Compound; Case; Method; Remark; Shortest Mo(adsorbate)–Mo(surface) bond length [Å]; Shortest Br–Mo bond length between adsorbate and surface [Å]; Shortest O–Mo bond length between adsorbate and surface [Å]; Maximum Mo–Br bond distance in the adsorbate [Å]; Maximum Mo–O bond distance in the adsorbate [Å]
MoO2Br2(ads) on Br-precovered Mo(110) with an Br areal density of 5.3 × 10^14 cm⁻²; periodic surface cell of 1.12 square nanometres; rev-vdW-DF2; the layer rearranges into a higher form than its reference, and a lower one may exist; 2.52; 2.79; 2.05; 2.61; 2.11